(110)-oriented NiBi2 surface [Pa-3, cubic], film thickness 9.2 Å by DFT (r2SCAN) => work function φ 4.08 eV
Tb2BiO2 [I4/mmm, tetragonal] by SevenNet-0 (machine-learned potential) => volume per atom 20.8 Å³/atom
Ca2Pt2Sn [C2/m] by hybrid DFT (HSE06) => D(E) averaged from about 0.4 eV below to about 0.4 eV above E_F 0.352 states/eV per atom
Sc3Te2S2 [C2/m, monoclinic] by PET-OMat-S (machine-learned potential) (remark: without LO-TO splitting) => highest phonon wavenumber at q = 0 (without LO–TO splitting) 285 cm-1
MoCoNi2Si5 [I-4m2, tetragonal], Re atom occupying a Mo lattice site (Re_Mo), 1/5 substitution by DFT (PBEsol) => energy of substitution 0.65 eV
H2MnP2O7 [C2/c, monoclinic], Si atom occupying a P lattice site (Si_P), 1/8 substitution by r2SCAN+rVV10 (remark: doubtful: it includes the strain energy of another functional's geometry) => energy of substitution -1.05 eV
(11-20)-oriented ZrNbRuC surface [P-6m2, hexagonal], film thickness 7.8 Å by DFT (PBEsol) => D(E) averaged from about 0.2 eV below to about 0.2 eV above E_F 0.587 states/eV per atom
SnSi3C [Cm] by BLYP => D(E) averaged from about 0.4 eV below to about 0.4 eV above E_F 0.258 states/eV per atom
(10-10)-oriented MnCoGe surface [P-62m, hexagonal], film thickness 5.3 Å by hybrid DFT (HSE06) => computed band gap 0.00 eV
ordered WS1.5Se0.5 [Cm, monoclinic], two-dimensional (2D) nanosheet, thickness of 2 layers by optB88-vdW (remark: doubtful) => CBM effective mass 0.43 m_e
Ba4Ta2O9 [P63/m, hexagonal], Si atom occupying an O lattice site (Si_O) (5-fold site), 1/18 substitution by DFT-LDA => computed largest E_g near the Fermi energy 1.842 eV, computed energy gap between occupied and unoccupied states 0.644 eV
(101)-oriented Ta3Mo surface [P4/nmm, tetragonal], film thickness 9.4 Å by hybrid DFT (HSE06) (remark: doubtful: it includes the strain energy of another functional's geometry) => surface formation energy 3.01 J/m²
Ti4FeNi [Cmmm] by r2SCAN-L (remark: doubtful: it includes the strain energy of another functional's geometry) => ΔH_f -0.23 eV/atom
CdZn2SSe2 [Cm, monoclinic] by hybrid DFT (HSE06) => Hill shear modulus 25.30 GPa, E_VRH 66.69 GPa, Poisson's ratio (Hill) 0.318, longitudinal sound velocity v_l (polycrystalline) 4.336 km/s, shear sound speed (polycrystalline) 2.240 km/s, elastic Debye temperature θ_D 259.7 K
Hf5MoN6 [P-62m], (10-10) surface, 13.8 Å film by HLE17 => work function φ 4.15 eV
YScN2 [Cmmm, orthorhombic], O atom occupying a N lattice site (O_N) (site 4 of 4), 1/24 substitution by hybrid DFT (HSE06) (remark: doubtful: the k-mesh, or the interpolation on it, may be too coarse) => computed largest E_g near the Fermi energy 1.008 eV